Simulation summary

arsenic dangling bond with two Ga and one In back-bond neighbors near the interface between Al$_{2}$O$_{3}$ and In$_{0.5}$Ga$_{0.5}$As(110), 1.1 Å into the In0.5Ga0.5As from interface 2, the lower (110) face of In0.5Ga0.5As against Al2O3, total charge 0, reaction: As-H → bare As + H in a nearby bond | RPBE + transition-state theory with a kT/h prefactor (remark: one path at one site in one model; not checked against measurements) | log10 of the forward rate constant (s⁻¹) from the ZPE-corrected barrier at 125 °C: 4.7 | log10 of the forward rate constant (s⁻¹) from the ZPE-corrected barrier at 400 °C: 8.3
SiO$_{2}$(101) (α-cristobalite, 4.9 single silanols/nm²), band of the Hf-N stretch of NH bonded to C and Hf (one mode per cell) at the reacting site after the step O-HfCl3* + MeNH2 → O-HfCl2(NHMe)* + HCl (earlier: HfCl4 binds at O-H and loses Cl as HCl), 1.6 nm² cell | DFT (PBEsol) (remark: not checked against measurements; another conformer than in r2SCAN+rVV10; the product may have lower forms; less sure, as it couples to atoms that were held; rough, from few k-points) | in-plane infrared intensity I$_{x}$ + I$_{y}$ per cell: 110 km/mol
the reaction Ru(CO)5* → Ru(CO)4* + CO* on Ru(0001) precovered with 7.5 NH per nm², 1.59 nm² cell | harmonic transition-state theory on optB88-vdW//rev-vdW-DF2 (remark: the same calculation in rev-vdW-DF2 missed its lab check on clean surfaces' barriers; the layer has a lower arrangement that the search missed; any barrier to entering the layer is left out; may be too fast, as any rise to the separated fragments isn't counted) | log10 of the reactive sticking coefficient at 300 °C, neglecting site blocking by the layer: 0.0
surface reaction cyclo[CH(O)CHCHCHCH](ads) → cyclo[CCHCH(O)CHCH](ads) + H(ads) on Rh(100) | rev-vdW-DF2 (remark: not checked against measurements) | energy change of the surface reaction, each species adsorbed on its own: 0.45 eV
organosilicate glass (SiCOH) with 25% of its bridges as Si-CH$_{2}$-Si (Si$_{32}$C$_{16}$O$_{48}$H$_{32}$ model), reaction Si-C + H2S → Si-SH + H-C of one molecule with one Si-C bond, at one 1.87 Å bond picked for a low transition state, with the attacked Si bonded to 2 O and 2 C, and the leaving C to 2 H and 2 Si at angles of 109°, 110° and 111° to the bond | r2SCAN on r2SCAN+rVV10 geometries (remark: barely checked against measurements; the glass is a bond-switching model; probably about 0.2 eV too low, to judge by coupled cluster on molecules) | E$_{TS}$ (vs. free gas + empty glass): 2.11 eV | reaction barrier measured from the molecule's most stable state beside the bond: 2.41 eV
wurtzite gallium nitride, In$_{Ga}$-F$_{i}$ associate, charge 0, spin 1/2, about C1 symmetry, nucleus: N with 4 Ga at 1.93 to 1.95 Å, 2.77 Å from the atom with the most spin | r2SCAN on HSE06 geometries (remark: this charge is never the stable one) | ¹⁴N nuclear quadrupole coupling constant: -0.34 MHz | net unpaired spin inside the atomic Voronoi polyhedron: 0.052 electrons
CH$_{3}$-precovered (5.6 nm⁻²), Al-terminated RuAl(100) with adsorbed Ru(CO)$_{4}$, 1.07 nm² cell | optB88-vdW//rev-vdW-DF2 (remark: the same calculation in rev-vdW-DF2 missed its lab check on clean surfaces; the layer rearranges into a higher form than its reference, and a lower one may exist; it may split as it lands) | shift in adsorption energy vs. the clean surface (positive if weaker): 1.39 eV
Pt(111) (clean surface), C atom (bonded to N and 2 C, and to Pt of the surface) of intact adsorbed aniline, coverage 0.94 per nm² | r2SCAN on r2SCAN+rVV10 geometries | Bader effective charge of carbon in the ground state: 0.47 e | Bader charge on C in the core-hole state, including the charge of the hole: -0.72 e | adsorbate Bader electron gain in the core-hole state (overstates charge transfer): 0.92
substitutional Rh at the Ta site 0.8 Å below the Si-terminated TaSi$_{2}$(10-12) surface | r2SCAN+rVV10 on rescaled rev-vdW-DF2 geometries (remark: the same calculation in rev-vdW-DF2 missed its lab check on pure metals) | ΔE$_{sub}$ (Rh from Rh(s), Ta to Ta(s)): -0.30 eV | segregation energy E$_{seg}$ with respect to the same type of site at a depth of 4.2 Å (negative if this site is favoured): -1.33 eV
splitting of chemisorbed SiHBr$_{2}$ into adsorbed SiBr$_{2}$ and a hydrogen adatom on Si-terminated Mo$_{5}$Si$_{3}$(110) | rev-vdW-DF2 (remark: not checked against measurements) | energy change of the surface reaction, each species adsorbed on its own: -0.14 eV
amorphous In-Ga-Zn oxide (In:Ga:Zn = 2:3:1), O atom (bonded to 1 Ga and 2 Zn; 3.82 Å from the defect) at an O vacancy holding one H (charge +1; as H on metal; the missing O was bonded to 1 In and 2 Ga; nearest metals Ga at 1.8 Å, In at 1.9 Å, Ga at 2.8 Å, Ga at 3.3 Å and Ga at 3.4 Å) | DFT (r2SCAN) (remark: such values missed their lab check; a learned potential made the glass) | ¹⁷O quadrupolar coupling constant C_Q: 4.51 MHz | η (EFG): 0.72
step SiH$_{2}$Cl$_{2}$* → SiH$_{2}$Cl* + Cl* on O-precovered CsCl-type RuSi(110) (Ru/Si termination, 12.3 O nm⁻²), 0.97 nm² cell | rev-vdW-DF2 (remark: this method missed its lab check on clean surfaces' barriers; the surface itself rearranges; it may split as it lands; the layer has a lower arrangement that the search missed; the layer rearranges into a higher form than its reference, and a lower one may exist; the search may have missed a lower arrangement of the layer; may include a further rebuilding of the surface; only an estimate, as no saddle converged) | E$_{a}$ from the adsorbed reactant: 2.07 eV